Simulation summary

wurtzite-type GaN with erbium substituted on 25% of the cation sites (zero external stress, single Ga36Er12N48 SQS cell, concerted ferroelectric switching via layered hexagonal geometry) was studied in r2SCAN+rVV10 (remark: this method missed its lab check; real films switch at far lower fields), where its Ec,int from the path's maximum slope, forward direction equals 28.2 MV/cm and its ideal coercive field from the steepest point of the switching energy profile, backward equals 26.6 MV/cm.